Calculated properties

N3Sc2Y(10-10) (space group P-3m1), 8.5 Å film by DFT (PBE) (remark: doubtful: it includes the strain energy of another functional's geometry) → surface energy σ 3.00 J/m^2
hcp Ag(11-20), 4.4 Å film by PET-OMat-S (machine-learned potential) → surface energy σ 0.85 J/m^2 [measured: Ag (Fm-3m): mean surface energy 1.14 J/m² (crystal-vapour)]
Al2Ti(010) (space group Cmmm), 6.0 Å film by DFT (PBEsol) → surface energy σ 1.75 J/m^2
ordered Ga0.5In0.5N(11-20) (space group R-3m), 7.9 Å film by DFT (PBE) → surface energy σ 1.38 J/m^2
B2 AlIr(110) (space group Pm-3m), 8.5 Å film by DFT (PBE) (remark: doubtful: it includes the strain energy of another functional's geometry) → surface energy σ 2.03 J/m^2
Sr2NF (space group R-3m), (11-20) surface, 5.7 Å film by AM05 (remark: doubtful: it includes the strain energy of another functional's geometry) → surface energy σ 1.24 J/m^2
GeHfNiSi(100) (space group Pmn21), 5.8 Å film by DFT (PBEsol) → surface energy σ 1.46 J/m^2
Hf2CH (space group R-3m), (11-20) surface, 6.5 Å film by DFT (PBEsol) → surface energy σ 2.97 J/m^2
FeNi (space group P-6m2), (11-20) surface, 8.8 Å film by EAM (force field) → surface energy σ 1.88 J/m^2
C4NbZr3(11-20) (space group R-3m), 4.9 Å film by r2SCAN meta-GGA (remark: doubtful: it includes the strain energy of another functional's geometry) → surface energy σ 3.48 J/m^2
LiNaSe(110) (space group F-43m), 9.2 Å film by SCAN (remark: doubtful: it includes the strain energy of another functional's geometry) → surface energy σ 0.36 J/m^2
CrNi3(11-20) (space group P-6m2), 7.4 Å film by SevenNet-l3i5 (machine-learned potential) → surface energy σ 2.67 J/m^2
corundum V2O3 (space group R-3c), (0001) surface, 9.5 Å film by DFT (PBEsol) → surface energy σ 1.89 J/m^2
B6La(111) (space group Pm-3m), 9.5 Å film by PET-OMat-S (machine-learned potential) → surface energy σ 1.57 J/m^2
Cd2MgO3(10-10) (space group P-3m1), 11.2 Å film by PET-OMat-S (machine-learned potential) → surface energy σ 1.62 J/m^2
hexagonal Si2Ta(0001), 6.6 Å film by revPBE (remark: doubtful: it includes the strain energy of another functional's geometry) → surface energy σ 2.18 J/m^2
In3K(110) (space group Fm-3m), 10.7 Å film by MACE-MPA-0 (machine-learned potential) → surface energy σ 0.10 J/m^2
Al2O3(11-20) (space group R3m), 9.1 Å film by rVV10 (remark: doubtful: it includes the strain energy of another functional's geometry) → surface energy σ 1.70 J/m^2 [measured: Al2O3 (phase not stated): mean surface energy 0.9 J/m²]
ordered In0.25Ga0.25Al0.5Sb(010) (space group Cm), 4.4 Å film by r2SCAN meta-GGA → surface energy σ 0.46 J/m^2
zinc blende SeZn(110) (space group F-43m), 12.0 Å film by DFT (PBEsol) → surface energy σ 0.42 J/m^2 [measured: surface energy 0.6 J/m² ((110) face, fracture energy, fracture experiments)]
CoGeNiSi(001) (space group P21/m), 17.6 Å film by PET-OMat-S (machine-learned potential) → surface energy σ 1.42 J/m^2
insoluble anhydrite (CaO4S), (100) surface plane, 10.5 Å film by SevenNet-l3i5 (machine-learned potential) → surface energy σ 0.24 J/m^2
AuLiO(100) (space group I4/mmm), 4.6 Å film by r2SCAN+SOC (remark: doubtful: it includes the strain energy of another functional's geometry) → surface energy σ 1.73 J/m^2
InN3ScY(110) (space group I4mm), 9.5 Å film by DFT (PBE) → surface energy σ 0.82 J/m^2
hcp Lu(0001), 10.9 Å film by r2SCAN meta-GGA (remark: doubtful: it includes the strain energy of another functional's geometry) → surface energy σ 1.28 J/m^2
CN2Ta2V(010) (space group Amm2), 18.1 Å film by MACE-MPA-0 (machine-learned potential) → surface energy σ 2.69 J/m^2
GeMgN2(11-20) (space group P3m1), 9.7 Å film by PBE+D3(BJ) (remark: doubtful: it includes the strain energy of another functional's geometry) → surface energy σ 1.44 J/m^2
bct In(001), 10.8 Å film by DFT (PBEsol) → surface energy σ 0.58 J/m^2 [measured: In (I4/mmm): mean surface energy 0.63 J/m² (generally measured just below the melting point)]
half-Heusler NiSbZn(110), 4.1 Å film by DFT (PBE) (remark: doubtful: it includes the strain energy of another functional's geometry) → surface energy σ 1.02 J/m^2
La3Sn7 (space group Cmmm), (100) surface, 6.8 Å film by PW91 (remark: doubtful: it includes the strain energy of another functional's geometry) → surface energy σ 0.75 J/m^2
W6Cr7 (space group R-3m), (10-11) surface, 8.2 Å film by PET-OMat-S (machine-learned potential) → surface energy σ 3.23 J/m^2
AlAs4BGa2(11-20) (space group P3m1), 7.7 Å film by DFT (PBEsol) → surface energy σ 0.48 J/m^2